## NbScLaNaO6 in C2/m, +3% axial strain in the [100] direction
DFT-PBEsol results
remark: doubtful
hole effective mass (harmonic mean over directions): 3.524 m_e

## gallium nitride GaN in P63/mmc
r2SCAN+rVV10 results
hole effective mass (harmonic mean over directions): 1.602 m_e
measured: GaN (phase not stated): hole mass = 0.6 m_e (4 K)